{"compound": "HfCu12", "space_group": "I4/mmm", "method": "DFT-r2SCAN", "Hf-5d N(EF) per eV per Hf atom": 1.11, "Cu-3d N(EF) per eV per Cu atom": 0.11}
{"compound": "CuTaTe2", "space_group": "#11", "method": "DFT-r2SCAN", "Cu-3d N(EF) per eV per Cu atom": 0.095, "Ta-5d N(EF) per eV per Ta atom": 0.67, "Te-5s N(EF) per eV per Te atom": 0.008, "Te-5p N(EF) per eV per Te atom": 0.19}
{"compound": "KCr2O4", "space_group": "#10", "method": "r2SCAN+U", "Cr-3d N(EF) per eV per Cr atom": 0.81, "O-2p N(EF) per eV per O atom": 0.28}
{"compound": "TaNb4Ga3", "space_group": "#140", "method": "DFT-r2SCAN", "Ta-5d N(EF) per eV per Ta atom": 0.61, "Nb-4d N(EF) per eV per Nb atom": 0.82, "Ga-4s N(EF) per eV per Ga atom": 0.017, "Ga-4p N(EF) per eV per Ga atom": 0.13}
{"compound": "Au2Zn2Al", "space_group": "#36", "method": "DFT-r2SCAN", "Au-5d N(EF) per eV per Au atom": 0.054, "Zn-3d N(EF) per eV per Zn atom": 0.005, "Al-3p N(EF) per eV per Al atom": 0.31}
{"compound": "NiRh3Ge4", "space_group": "#6", "method": "DFT-r2SCAN", "Ni-3d N(EF) per eV per Ni atom": 0.25, "Rh-4d N(EF) per eV per Rh atom": 0.36, "Ge-4s N(EF) per eV per Ge atom": 0.029, "Ge-4p N(EF) per eV per Ge atom": 0.21}
{"compound": "BaYB12", "space_group": "#225", "method": "DFT-r2SCAN", "Ba-5d N(EF) per eV per Ba atom": 0.097, "Y-4d N(EF) per eV per Y atom": 0.38, "B-2p N(EF) per eV per B atom": 0.038}
{"compound": "YZr5", "space_group": "#189", "method": "DFT-r2SCAN", "Y-4d N(EF) per eV per Y atom": 0.35, "Zr-4d N(EF) per eV per Zr atom": 0.67}